Computed values

Crystal, Symmetry, Theory, Remark, Bulk modulus B [GPa], experimental value
PbGeC2, P3m1, r2SCAN, -, 131, -
Bi2 In1 Sb1 Te6, Pm, PET-OMAD-S+D3(BJ) (machine-learned potential), -, 46, -
MgHgCd2Te4, I-4, PBEsol, -, 40, -
Y4SbAsS3, P-6m2, r2SCAN, "doubtful: differences from other cells or methods may come from unequal k-meshes, smearings or other settings", 67, -
Co3 Fe2 Ni3, Pmmm, PBE, -, 196, -
Co1 Ir1 Mo1 W5, Pmm2, PET-OMat-S (machine-learned potential), -, 276, -
C1 N3 Nb2 V2, Cm, PET-MAD-S 1.6 (machine-learned potential), -, 259, -
rock-salt sodium chloride, -, TPSS, -, 21, bulk modulus = 23.8 GPa (adiabatic)